Crystal  System  Method  Remark  Result
HfS2 (P-3m1) with N replacing 5.56% of the S atoms, i.e. 1.7×10²¹ N atoms per cm³  regular array of neutral impurities in a bulk layered crystal clamped at its undoped r2SCAN+rVV10 lattice  r²SCAN on r²SCAN+rVV10 geometries  not checked against measurements  change from spin-orbit coupling in the Fermi level's depth in the band (undoped host with as many holes in rigid bands) -0.001 eV
Te-doped AlP (F-43m, 7.6×10²⁰ cm⁻³, 3.12% of P sites substituted)  periodic charge-neutral doping, pristine r2SCAN lattice constants  r2SCAN  not checked against measurements  change from spin-orbit coupling in the Fermi level's depth in the band (undoped host with as many electrons in rigid bands) 0.000 eV